{"compound": "HfO2", "space_group": "Pca21", "system": "Al on Hf's site next to a vacancy of O, charge 0, spin 1/2, on the O site with 4 Hf at a mean 2.18 Å, about C1 symmetry, nucleus: Hf with 6 O at 2.03 to 2.22 Å, 3.5 Å from the atom with the most spin", "method": "HSE", "remark": "hardly checked against measurements for such a metal; the electron may be partly the host's own; the orbital term is left out, and may be large; the isotropic part lacks core polarization", "isotropic ¹⁷⁷Hf hyperfine coupling a [MHz]": 109, "axial ¹⁷⁷Hf hyperfine coupling b (A∥ = a + 2b) [MHz]": 11.6}